Calculated properties

Q: What does ωB97M-V//ωB97X-D3(BJ) give for the gas-phase dissociation SiH2(OH)2⁺ → SiH(OH)2 + H⁺ (remark: not checked against measurements)?
A: The dissociation energy at 0 K is 6.94 eV.

Q: What does ωB97M-V//ωB97X-D3(BJ) give for the reaction MoO₂F₂⁺(g) → MoOF₂(g) + O⁺(g) (remark: not checked against measurements)?
A: The dissociation energy at 0 K is 7.75 eV.